Calculated properties

Task: estimate the r²SCAN ΔSCF on r²SCAN+rVV10 geometries result for a surface O atom (bonded to H and Si, and to Hf of the adsorbate; 3.3 Å below the adsorbate-free surface's top heavy atom) beside intact adsorbed HfF4 on (101) surface of α-cristobalite SiO2 bearing 2.4 trimethylsiloxy and 2.4 OH groups per square nanometer (adsorption density 0.61 nm⁻²) (remark: its lab check passed, but had no case like this; one of several forms of this termination).
Answer: O 1s BE (vs. E_vac of the adsorbate-free surface, one-point calibration to experiment) 539.08 eV, binding energy offset of the oxygen 1s photoemission peak from the substrate's own peak 1.81 eV, initial-state contribution to the substrate-referenced oxygen 1s binding-energy shift 1.51 eV and O 1s XPS shift due to final-state effects, measured from the substrate's own peak 0.30 eV